Computed values

Q: What does r²SCAN + SOC give for Ba3SrSb2O9 (P-3m1)?
A: The valence spin splitting is 0.00 meV, the valence spin splitting coefficient α is 0.00 eV Å, the conduction spin splitting is 0.00 meV and the conduction spin splitting coefficient α is 0.00 eV Å.